{"formula": "elementary step O2* → 2O* on Rh(211) with an O precoverage of 7.5 × 10¹⁴ atoms/cm²", "case": "1.07 nm² cell", "xc": "optB88-vdW//rev-vdW-DF2", "remark": "the same calculation in rev-vdW-DF2 missed its lab check on clean surfaces' barriers; the layer rearranges into a higher form than its reference, and a lower one may exist; any barrier to entering the layer is left out; no saddle, as the path falls straight to the products", "energy of the proposed path's top relative to the gas-phase reactant [eV]": -1.20}
{"formula": "reaction Si3H8* → SiH3SiH2* + SiH3* on the Co/Si termination of CoSi(100) precovered by Cl at 8.5 per nm²", "case": "1.17 nm² cell", "xc": "r2SCAN+rVV10//rev-vdW-DF2", "remark": "the same calculation in rev-vdW-DF2 missed its lab check on clean surfaces' barriers; the surface itself rearranges; the energy of spin polarization is rev-vdW-DF2's; no saddle, and the path may rise further; the slab's lower magnetic state isn't used", "energy of the proposed path's top relative to the gas-phase reactant [eV]": 2.62}
{"formula": "Ru(CH2CHCHCH2)(CO)3* → Ru(CO)3* + CH2CHCHCH2* on NH-precovered Ru(0001) (7.5 NH/nm²)", "case": "1.59 nm² cell", "xc": "rev-vdW-DF2", "remark": "this method missed its lab check on clean surfaces' barriers; the layer has a lower arrangement that the search missed; no saddle, and the path may rise further", "energy of the proposed path's top relative to the gas-phase reactant [eV]": -1.68}
{"formula": "surface reaction IrCl(CO)3* → Ir(CO)3* + Cl* over IrSi(011), Si-terminated, axes b < a < c, with a preadsorbed Si density of 7.6 per nm²", "case": "1.57 nm² cell", "xc": "RPBE//rev-vdW-DF2", "remark": "no saddle, as the path falls straight to the products; the top lies below the separated reactants or products", "energy of the proposed path's top relative to the gas-phase reactant [eV]": -1.59}
{"formula": "reaction I2* → 2 I* on N-terminated ε-TaN(10-11)", "xc": "rev-vdW-DF2", "remark": "this method missed its lab check; no saddle, as the path falls straight to the products; a reactant or product has no intact minimum", "energy of the proposed path's top relative to the gas-phase reactant [eV]": -1.08}
{"formula": "SiH2I2* → SiH2I* + I* on Cl-precovered, Si-terminated tetragonal WSi2(112) (8.0 Cl/nm²)", "case": "1.24 nm² cell", "xc": "r2SCAN+rVV10//rev-vdW-DF2", "remark": "the same calculation in rev-vdW-DF2 missed its lab check on clean surfaces' barriers; the layer has a lower arrangement that the search missed; the surface itself rearranges; counts from the reactant's rearranged layer; the top may be too high, as its layer is in a higher form than the reactant's; may include a further rebuilding of the surface; no saddle, and the path may rise further", "energy of the proposed path's top relative to the gas-phase reactant [eV]": 2.36}
{"formula": "Al(C2H5)3(ads) → Al(C2H5)2(ads) + C2H5(ads) on the Al-terminated (110) surface of Al3Ta at a C2H5 precoverage of 5.0 nm⁻²", "case": "1.4 nm² cell", "xc": "RPBE//rev-vdW-DF2", "remark": "the layer rearranges into a higher form than its reference, and a lower one may exist; no saddle, and the path may rise further", "energy of the proposed path's top relative to the gas-phase reactant [eV]": 4.34}
{"formula": "the reaction Pt(CH2CHCH2)2* → Pt(CH2CHCH2)* + CH2CHCH2* on Si-terminated PtSi(011) (axes b < a < c) precovered with 3.8 CH2CHCH2 per nm²", "case": "1.58 nm² cell", "xc": "RPBE//rev-vdW-DF2", "remark": "the layer rearranges into a higher form than its reference, and a lower one may exist; any barrier to entering the layer is left out; no saddle, and the path may rise further", "energy of the proposed path's top relative to the gas-phase reactant [eV]": -0.31}